| formula | symmetry | case | method | result |
|---|---|---|---|---|
| Rh8Ge | I4/mmm | +1.5% biaxial strain in the (110) plane | DFT (r2SCAN) | length of lattice vector a 8.041 angstrom; unit-cell edge length c 3.875 angstrom; density 11.88 g/cm³; mean nearest-neighbour distance 2.654 angstrom; minimum first-shell distance around Ge 2.656 angstrom; d_max from Ge to its first coordination shell 2.777 angstrom |
| tetragonal Nb5Ge3 | - | at 5 GPa | DFT (PBEsol) | DOS within ~0.4 eV of EF 0.438 states/eV per atom |